First-principles data

PBEsol predicts that Zn4SnGeSi2N8 (P1) (remark: doubtful: it includes the strain energy of another functional's geometry) has a formation energy referenced to the Pc phases of Zn2GeSiN4 and Zn2SnSiN4 of 7.920 meV atom⁻¹.